First-principles data

| Compound | Space group | Functional | Calculated least direct gap [eV] | experiment |
|---|---|---|---|---|
| Ba2UO2Br2F4 | I4/mmm | HSE06 | 3.79 | - |
| CaSiN2 | Pna21 | HSE06 | 4.99 | CaSiN2 (orthorhombic, Pbca): optical gap 4.16 eV (powder, diffuse reflection spectrum) |